DFT results

DFT (r2SCAN) gives SnSc6Si2Se3 (C2/m, monoclinic) a mean Bader charge (Sc) of 1.60 e, a mean Bader charge (Sn) of -1.56 e, a mean Bader charge (Si) of -1.89 e and a mean Bader charge (Se) of -1.41 e.
DFT (r2SCAN) predicts that Ga7Ag5Ba (Imm2, orthorhombic) has a mean Bader charge (Ba) of 1.21 e, a mean Bader charge (Ag) of -0.25 e and a mean Bader charge (Ga) of 0.01 e.
r2SCAN+rVV10 predicts that InCeNa2Se4 (P2/m, monoclinic) has a mean Bader charge (Na) of 0.86 e, a mean Bader charge (Ce) of 1.81 e, a mean Bader charge (In) of 1.24 e and a mean Bader charge (Se) of -1.19 e.
DFT (r2SCAN) predicts that HfCoAs (Pnma) has a mean Bader charge (Hf) of 1.58 e, a mean Bader charge (Co) of -0.34 e and a mean Bader charge (As) of -1.24 e.
DFT (r2SCAN) gives Li2PbTa2O7 (I4/mmm) a mean Bader charge (Li) of 0.91 e, a mean Bader charge (Pb) of 1.47 e, a mean Bader charge (Ta) of 3.03 e and a mean Bader charge (O) of -1.33 e.
DFT (r2SCAN) gives Sc2PdZn5 (Cmcm) a mean Bader charge (Sc) of 1.58 e, a mean Bader charge (Pd) of -1.39 e and a mean Bader charge (Zn) of -0.35 e.
DFT (r2SCAN) predicts that Rh5Ni4 (I4/mmm, tetragonal) has a mean Bader charge (Ni) of 0.15 e and a mean Bader charge (Rh) of -0.12 e.
DFT (r2SCAN) predicts that Al2SiSe (I-42d, tetragonal) has a mean Bader charge (Al) of 1.96 e, a mean Bader charge (Si) of -2.33 e and a mean Bader charge (Se) of -1.59 e.
r2SCAN+rVV10 gives C14H15NO4 (C2/c, monoclinic) a mean Bader charge (C) of 0.21 e, a mean Bader charge (H) of 0.22 e, a mean Bader charge (O) of -1.27 e and a mean Bader charge (N) of -1.20 e.
r2SCAN+rVV10 gives K2CdI2Br2 (Ama2) a mean Bader charge (K) of 0.85 e, a mean Bader charge (Cd) of 0.90 e, a mean Bader charge (I) of -0.61 e and a mean Bader charge (Br) of -0.69 e.
DFT (r2SCAN) predicts that Sn7Co2Y3 (Cmmm, orthorhombic) has a mean Bader charge (Y) of 1.61 e, a mean Bader charge (Co) of -0.66 e and a mean Bader charge (Sn) of -0.50 e.
r2SCAN+rVV10 predicts that SnInTe2 (R-3m, rhombohedral) has a mean Bader charge (In) of 0.67 e, a mean Bader charge (Sn) of 0.67 e and a mean Bader charge (Te) of -0.67 e.
DFT (r2SCAN) predicts that AlRh6Ti (P4/mmm, tetragonal) has a mean Bader charge (Ti) of 1.57 e, a mean Bader charge (Rh) of -0.60 e and a mean Bader charge (Al) of 2.01 e.
DFT (r2SCAN) gives Li2ZnGe (P63/mmc) a mean Bader charge (Li) of 0.86 e, a mean Bader charge (Zn) of -0.12 e and a mean Bader charge (Ge) of -1.60 e.
DFT (r2SCAN) gives Fe2NiIr (Cmmm) a mean Bader charge (Fe) of 0.60 e, a mean Bader charge (Ni) of -0.21 e and a mean Bader charge (Ir) of -0.98 e.
DFT (r2SCAN) gives Zn8Cu6Si (R-3, rhombohedral) a mean Bader charge (Cu) of -0.30 e, a mean Bader charge (Zn) of 0.21 e and a mean Bader charge (Si) of 0.12 e.